Calculations on a S-on-O substitution in wurtzite beryllia [P63mc] (electrically neutral) with HSE yield a distance between S and its 3 nearest Be neighbours of 1.90 Å, a S–Be bond-stretching force constant (3 nearest Be neighbours) of 12.7 eV/Å², a distance between S and its 4th closest Be neighbour of 1.93 Å and a spring constant along the line from sulfur to the 4th closest beryllium atom of 10.6 eV/Å².